First-principles data

compound	symmetry	functional	remark	result
TmZn3	Pnma	r²SCAN	-	ratio of the second-greatest to the greatest of the three principal plasma energies 0.89; share of sunlight that a flat surface absorbs 39 %; transmittance of daylight through a film 200 nm thick 0.00 %; plasmonic quality −ε1/ε2 at 555 nm 0.11; reflectance at 555 nm 55 %; contrast of the reflectance between polarisations at 555 nm 13 points
η-Ti$_3$NiAl$_2$N	-	r²SCAN	-	ratio of the second-greatest to the greatest of the three principal plasma energies 1; share of sunlight that a flat surface absorbs 45 %; transmittance of daylight through a film 10 nm thick 30 %; plasmonic quality −ε1/ε2 at 633 nm 0.05; reflectance at 633 nm 52 %; contrast of the reflectance between polarisations at 633 nm 0 points
GaTi$_4$N$_3$	P6$_3$/mmc, #194	r²SCAN	-	ratio of the second-greatest to the greatest of the three principal plasma energies 0.97; share of sunlight that a flat surface absorbs 38 %; transmittance of daylight through a film 10 nm thick 24 %; plasmonic quality −ε1/ε2 at 633 nm 0.376; reflectance at 633 nm 67 %; contrast of the reflectance between polarisations at 633 nm 6 points
Ca4Au5Ge3	Pm	r²SCAN	-	ratio of the second-greatest to the greatest of the three principal plasma energies 0.91; share of sunlight that a flat surface absorbs 46 %; transmittance of daylight through a film 10 nm thick 29 %; plasmonic quality −ε1/ε2 at 633 nm 0.00; reflectance at 633 nm 46 %; contrast of the reflectance between polarisations at 633 nm 8 points
TaRu$_3$	P$\bar{6}$m2, #187	r²SCAN	-	ratio of the second-greatest to the greatest of the three principal plasma energies 1; share of sunlight that a flat surface absorbs 29 %; transmittance of daylight through a film 200 nm thick 0.00 %; plasmonic quality −ε1/ε2 at 555 nm 0.14; reflectance at 555 nm 70 %; contrast of the reflectance between polarisations at 555 nm 3 points
HgSn2Bi2	I4/mmm	r2SCAN+rVV10	-	ratio of the second-greatest to the greatest of the three principal plasma energies 1; share of sunlight that a flat surface absorbs 52 %; transmittance of daylight through a film 10 nm thick 22 %; plasmonic quality −ε1/ε2 at 633 nm 0.00; reflectance at 633 nm 46 %; contrast of the reflectance between polarisations at 633 nm 12 points
ZrCu$_2$Al$_5$	I4/mmm, #139	r²SCAN	-	ratio of the second-greatest to the greatest of the three principal plasma energies 1; share of sunlight that a flat surface absorbs 40 %; transmittance of daylight through a film 10 nm thick 16.9 %; plasmonic quality −ε1/ε2 at 555 nm 0.00; reflectance at 555 nm 56 %; contrast of the reflectance between polarisations at 555 nm 10 points
Sc$_3$CuSi$_2$	Pnma, #62	r2SCAN+rVV10	-	ratio of the second-greatest to the greatest of the three principal plasma energies 0.96; share of sunlight that a flat surface absorbs 47 %; transmittance of daylight through a film 10 nm thick 29 %; plasmonic quality −ε1/ε2 at 633 nm 0.02; reflectance at 633 nm 53 %; contrast of the reflectance between polarisations at 633 nm 9 points
Co$_3$Sn$_2$	Pnma, #62	r²SCAN	-	ratio of the second-greatest to the greatest of the three principal plasma energies 0.97; share of sunlight that a flat surface absorbs 42 %; transmittance of daylight through a film 200 nm thick 0.00 %; plasmonic quality −ε1/ε2 at 555 nm 0.16; reflectance at 555 nm 52 %; contrast of the reflectance between polarisations at 555 nm 4 points
Zr$_5$Sn$_3$Se	P6$_3$/mcm, #193	r²SCAN	-	ratio of the second-greatest to the greatest of the three principal plasma energies 0.68; share of sunlight that a flat surface absorbs 49 %; transmittance of daylight through a film 200 nm thick 0.00 %; plasmonic quality −ε1/ε2 at 555 nm 0.00; reflectance at 555 nm 44 %; contrast of the reflectance between polarisations at 555 nm 2 points
Y$_3$SnSe$_2$	C2/c, #15	r²SCAN	-	ratio of the second-greatest to the greatest of the three principal plasma energies 0.99; share of sunlight that a flat surface absorbs 60 %; transmittance of daylight through a film 200 nm thick 0.00 %; plasmonic quality −ε1/ε2 at 555 nm 0.00; reflectance at 555 nm 35 %; contrast of the reflectance between polarisations at 555 nm 1 points
BiNiO3	P21/c	r²SCAN	only rough, in a semimetal	ratio of the second-greatest to the greatest of the three principal plasma energies 0.96
Ti$_5$CN$_4$	R$\bar{3}$m, #166	r2SCAN+rVV10	-	ratio of the second-greatest to the greatest of the three principal plasma energies 1; share of sunlight that a flat surface absorbs 34 %; transmittance of daylight through a film 10 nm thick 66 %; plasmonic quality −ε1/ε2 at 633 nm 1.22; reflectance at 633 nm 61 %; contrast of the reflectance between polarisations at 633 nm 9 points
Ba$_{10}$Ge$_7$O$_3$	P$\bar{6}$m2, #187	r2SCAN+rVV10	-	ratio of the second-greatest to the greatest of the three principal plasma energies 0.67; share of sunlight that a flat surface absorbs 66 %; transmittance of daylight through a film 200 nm thick 0.00 %; plasmonic quality −ε1/ε2 at 555 nm 0.00; reflectance at 555 nm 34 %; contrast of the reflectance between polarisations at 555 nm 7 points
Ta$_3$W$_2$	I4/mmm, #139	r2SCAN+rVV10	-	ratio of the second-greatest to the greatest of the three principal plasma energies 1; share of sunlight that a flat surface absorbs 36 %; transmittance of daylight through a film 10 nm thick 22 %; plasmonic quality −ε1/ε2 at 1064 nm 1.63; reflectance at 1064 nm 84 %; contrast of the reflectance between polarisations at 1064 nm 0 points
NiAuBi$_2$	P$\bar{3}$m1, #164	r2SCAN+rVV10	-	ratio of the second-greatest to the greatest of the three principal plasma energies 1; share of sunlight that a flat surface absorbs 30 %; transmittance of daylight through a film 200 nm thick 0.00 %; plasmonic quality −ε1/ε2 at 555 nm 0.35; reflectance at 555 nm 65 %; contrast of the reflectance between polarisations at 555 nm 8 points
CoGa$_4$	R$\bar{3}$m, #166	r²SCAN	-	ratio of the second-greatest to the greatest of the three principal plasma energies 1; share of sunlight that a flat surface absorbs 34 %; transmittance of daylight through a film 200 nm thick 0.00 %; plasmonic quality −ε1/ε2 at 555 nm 0.16; reflectance at 555 nm 65 %; contrast of the reflectance between polarisations at 555 nm 3 points
TaCo$_2$B$_3$	Pnma, #62	r²SCAN	-	ratio of the second-greatest to the greatest of the three principal plasma energies 1; share of sunlight that a flat surface absorbs 43 %; transmittance of daylight through a film 10 nm thick 22 %; plasmonic quality −ε1/ε2 at 633 nm 0.00; reflectance at 633 nm 54 %; contrast of the reflectance between polarisations at 633 nm 6 points
Ca$_2$LaCu$_6$	P6/mmm, #191	r²SCAN	-	ratio of the second-greatest to the greatest of the three principal plasma energies 1; share of sunlight that a flat surface absorbs 34 %; transmittance of daylight through a film 200 nm thick 0.00 %; plasmonic quality −ε1/ε2 at 555 nm 0.52; reflectance at 555 nm 54 %; contrast of the reflectance between polarisations at 555 nm 4 points
Hf$_3$AlC$_2$ MAX phase	P6$_3$/mmc, #194	r2SCAN+rVV10	-	ratio of the second-greatest to the greatest of the three principal plasma energies 1; share of sunlight that a flat surface absorbs 49 %; transmittance of daylight through a film 10 nm thick 28 %; plasmonic quality −ε1/ε2 at 633 nm 0.00; reflectance at 633 nm 46 %; contrast of the reflectance between polarisations at 633 nm 12 points
ScHfSn	P6$_3$/mmc, #194	r²SCAN	-	ratio of the second-greatest to the greatest of the three principal plasma energies 0.54; share of sunlight that a flat surface absorbs 47 %; transmittance of daylight through a film 10 nm thick 26 %; plasmonic quality −ε1/ε2 at 633 nm 0.00; reflectance at 633 nm 51 %; contrast of the reflectance between polarisations at 633 nm 0 points
Y$_3$Te$_3$S	I4$_1$32, #214	r²SCAN	-	ratio of the second-greatest to the greatest of the three principal plasma energies 1; share of sunlight that a flat surface absorbs 71 %; transmittance of daylight through a film 10 nm thick 55 %; plasmonic quality −ε1/ε2 at 633 nm 0.00; reflectance at 633 nm 30 %; contrast of the reflectance between polarisations at 633 nm 0 points
maslovite (BiPtTe)	-	r²SCAN	-	ratio of the second-greatest to the greatest of the three principal plasma energies 1; share of sunlight that a flat surface absorbs 45 %; transmittance of daylight through a film 200 nm thick 0.00 %; plasmonic quality −ε1/ε2 at 555 nm 0.00; reflectance at 555 nm 52 %; contrast of the reflectance between polarisations at 555 nm 0 points
Sc$_4$AsTe$_3$	P6$_3$/mmc, #194	r2SCAN+rVV10	-	ratio of the second-greatest to the greatest of the three principal plasma energies 1; share of sunlight that a flat surface absorbs 60 %; plasmonic quality −ε1/ε2 at 800 nm 0.00; reflectance at 800 nm 35 %; contrast of the reflectance between polarisations at 800 nm 2 points